Computed values

At the r²SCAN level, GaAg5Pt3 (P-3m1) shows a shear elastic modulus of 40 GPa and a Young's modulus of 110 GPa.
According to r²SCAN, Pd2RhAs6 (Pbca) has a bulk elastic modulus of 130 GPa.
At the r2SCAN+rVV10 level, the (111) face of GaReSi (Fdd2) (remark: may be polar) shows a surface energy of 2.12 J m⁻².
According to r²SCAN, Zr8CuN8S5 (P2/m) has a D_calc of 5.41 g/cm^3, an E_hull (compound itself excluded from the hull) of 37 meV/atom, a cohesive energy of 6.45 eV per atom and a density of states at the Fermi level of 0.18 per eV per atom.